Computed values

Q: What does rev-vdW-DF2 give for GeSb2Se2Te2 (R3m) (+0.8% biaxial strain in the (0001) plane)?
A: The (0001) out-of-plane strain is -0.893 %.